Calculated properties

- wurtzite GaN (space group P63mc), Be on Ga's site next to Zn on Ga's site, charge -1, spin 1/2, about C1 symmetry, nucleus: Ga with 4 N at 1.94 to 1.97 Å, 3.45 Å from the atom with the most spin: HSE06 (remark: the isotropic part lacks core polarization) gallium-69 hyperfine parameter along the principal axis of weakest coupling -14.1 MHz, gallium-69 hyperfine parameter along the principal axis of second-strongest coupling -15.4 MHz, ⁶⁹Ga A-tensor eigenvalue of largest magnitude -15.8 MHz
- monoclinic Ga<sub>2</sub>O<sub>3</sub>, iron on the gallium site, charge -1, spin 2, on the Ga site with 6 O at a mean 2.00 Å, about Cs symmetry, nucleus: Ga with 6 O at 1.89 to 2.11 Å, 3.04 Å from the atom with the most spin, mean of 2 alike: HSE06 (remark: rough, as it's sensitive to the k-mesh; the isotropic part lacks core polarization) gallium-69 hyperfine parameter along the principal axis of weakest coupling -6.71 MHz, gallium-69 hyperfine parameter along the principal axis of second-strongest coupling -8.35 MHz, ⁶⁹Ga A-tensor eigenvalue of largest magnitude -8.53 MHz